First-principles data

DFT (r2SCAN) predicts that the (103) tetragonal TlCu4S3 surface in P4/mmm, #123 (remark: perhaps lowered by a distortion) has a surface energy of 0.23 J/m2.
r2SCAN+rVV10 predicts that the (100) triclinic RbSnTe3 surface in P-1, #2 has a surface energy of 0.18 J/m2.
DFT (r2SCAN) gives the (321) tetragonal AcCu2Zn9 surface in I41/amd, #141 a surface energy of 1.31 J/m2.
DFT (r2SCAN) predicts that the (011) surface of LiIr3 in Imm2 has a surface energy of 2.26 J/m2.
DFT (r2SCAN) gives the (301) tetragonal GdRu4Sn4Sb2 surface in I-42m, #121 a surface energy of 1.39 J/m2.
DFT (r2SCAN) predicts that the (110) monoclinic YCuSe2 surface in P21/c, #14 has a surface energy of 0.56 J/m2.
DFT (r2SCAN) gives the (100) triclinic Ni16GeP5 surface in P-1, #2 (no spin) a surface energy of 1.87 J/m2.
DFT (r2SCAN) predicts that the (100) monoclinic ordered BeGeAs0.5P1.5 surface in C2, #5 has a surface energy of 1.16 J/m2.
DFT (r2SCAN) gives the (20-1) monoclinic Ag8Hg4Ge3VO16 surface in Cm, #8 (remark: perhaps lowered by a distortion) a surface energy of 0.45 J/m2.
DFT (LDA) predicts that the (111) tetragonal ScB4 surface in P4/mbm, #127 has a surface energy of 2.03 J/m2.
DFT (r2SCAN) predicts that the (131) orthorhombic CrB surface has a surface energy of 3.24 J/m2.
DFT (r2SCAN) predicts that the (331) cubic Zr2TcCo surface in Fm-3m, #225 has a surface energy of 2.38 J/m2.
r2SCAN+rVV10 gives the (120) surface of Nb3As in P42/n a surface energy of 2.27 J/m2.
r2SCAN+rVV10 predicts that the (201) monoclinic Cs2WO4 surface in C2/m, #12 has a surface energy of 0.35 J/m2.
r2SCAN+rVV10 predicts that the (100) tetragonal CuInSnSe4 surface in I-4, #82 has a surface energy of 0.54 J/m2.
DFT (r2SCAN) predicts that the (010) triclinic HoSbO4 surface in P-1, #2 has a surface energy of 1.46 J/m2.
DFT (r2SCAN) gives the (110) B32 NaIn surface a surface energy of 0.45 J/m2.
DFT (r2SCAN) predicts that the (001) orthorhombic TaWB surface in Fmmm, #69 has a surface energy of 3.04 J/m2.
r2SCAN+rVV10 predicts that the (102) tetragonal ordered ZnSn0.5Si0.5P2 surface in I-4, #82 has a surface energy of 1.07 J/m2.
DFT-PBEsol predicts that the (120) tetragonal Zr3Si surface in P42/n, #86 has a surface energy of 1.96 J/m2.
DFT (r2SCAN) predicts that the (211) surface of Be15Sn16BP32 in P-4 has a surface energy of 0.95 J/m2.
DFT (r2SCAN) gives the (130) orthorhombic HfTi2N4 surface in Cmcm, #63 a surface energy of 1.65 J/m2.
DFT (r2SCAN) gives the (110) cubic Co16PtSi15 surface in Fm-3m, #225 a surface energy of 1.33 J/m2.
DFT (r2SCAN) predicts that the (211) beta-Mg17Al12 surface has a surface energy of 0.83 J/m2.